First-principles data

## TiFe4Al8 [I4/mmm]
r²SCAN results
permittivity at 633 nm (ε1): 1.6
permittivity at 633 nm (ε2): 15

## Tl2GdP2S7 [C2/m]
r²SCAN+rVV10 results
sizes of spin moments (with spin-orbit coupling, Gd): 6.96 μB
net spin moment (with spin-orbit coupling): 6.97 μB per formula unit

## La2GaTe [P4/mmm]
r²SCAN+rVV10 results
mean interband ε2 from 800 to 2500 nm: 21

## Pb3Zr2TiO9 [P3m1]
r²SCAN results
bulk over shear modulus: 3.59
longitudinal sound speed: 4.73 km/s
transverse sound speed: 2.13 km/s
mean sound speed: 2.41 km/s
Debye temperature: 298 K
minimum lattice thermal conductivity: 0.87 W/(m K)

## BiMnO4 [Cmmm]
r²SCAN+U results
volume: 12.0 Å³ per atom

## Rh12Ir3Pt [P4/mmm]
r²SCAN results
energy of formation: -0.02 eV per atom

## Sc4MgCo3 [P4/mmm]
r²SCAN results
reflectance (450 nm): 50 %
reflectance (550 nm): 47 %
reflectance (633 nm): 46 %
reflectance (650 nm): 46 %

## LaMn2C2 [I4/mmm]
r²SCAN results
interband ε2 (0.5 eV): 32
interband ε2 (0.75 eV): 29
interband ε2 (1 eV): 27
interband ε2 (1.25 eV): 22
interband ε2 (1.5 eV): 21
interband ε2 (2 eV): 15